Simulation summary

We ran HSE12s+SOC on Zr2PdH2(100) surface [No. 139] (7.9-Å-thick slab) and found that its vacuum work function is 3.88 eV.